a-Al<sub>0.33</sub>Si<sub>0.31</sub>Hf<sub>0.24</sub>Mg<sub>0.12</sub>O<sub>x</sub> was studied in r2SCAN+rVV10 (remark: a learned potential made the glass; this method failed its lab check; its conductivities tend to be low), where its Allen–Feldman thermal conductivity κ<sub>AF</sub> at T = 100 K equals 0.381 W/mK, its Allen–Feldman thermal conductivity κ<sub>AF</sub> at T = 150 K equals 0.556 W/mK, its Allen–Feldman thermal conductivity κ<sub>AF</sub> at T = 200 K equals 0.687 W/mK, its Allen–Feldman thermal conductivity κ<sub>AF</sub> at T = 250 K equals 0.782 W/mK, its Allen–Feldman thermal conductivity κ<sub>AF</sub> at T = 400 K equals 0.945 W/mK and its Allen–Feldman thermal conductivity κ<sub>AF</sub> at T = 500 K equals 1.00 W/mK. Within r2SCAN+rVV10, amorphous In56Ga24Zn20 oxide (remark: a learned potential made the glass; this method failed its lab check; its conductivities tend to be low) is found to have an Allen–Feldman thermal conductivity κ<sub>AF</sub> at T = 600 K of 0.875 W/mK. amorphous Si68Li21Y11 oxide was studied in r2SCAN+rVV10 (remark: a learned potential made the glass; this method failed its lab check; its conductivities tend to be low), where its Allen–Feldman thermal conductivity κ<sub>AF</sub> at T = 100 K equals 0.435 W/mK, its Allen–Feldman thermal conductivity κ<sub>AF</sub> at T = 150 K equals 0.601 W/mK, its Allen–Feldman thermal conductivity κ<sub>AF</sub> at T = 200 K equals 0.717 W/mK, its Allen–Feldman thermal conductivity κ<sub>AF</sub> at T = 250 K equals 0.801 W/mK, its Allen–Feldman thermal conductivity κ<sub>AF</sub> at T = 400 K equals 0.952 W/mK and its Allen–Feldman thermal conductivity κ<sub>AF</sub> at T = 500 K equals 1.01 W/mK. a-Zr<sub>0.62</sub>La<sub>0.38</sub>O<sub>x</sub> was studied in r2SCAN+rVV10 (remark: a learned potential made the glass; this method failed its lab check; its conductivities tend to be low), where its Allen–Feldman thermal conductivity κ<sub>AF</sub> at T = 100 K equals 0.430 W/mK, its Allen–Feldman thermal conductivity κ<sub>AF</sub> at T = 150 K equals 0.593 W/mK, its Allen–Feldman thermal conductivity κ<sub>AF</sub> at T = 200 K equals 0.706 W/mK, its Allen–Feldman thermal conductivity κ<sub>AF</sub> at T = 250 K equals 0.784 W/mK, its Allen–Feldman thermal conductivity κ<sub>AF</sub> at T = 400 K equals 0.900 W/mK and its Allen–Feldman thermal conductivity κ<sub>AF</sub> at T = 500 K equals 0.934 W/mK.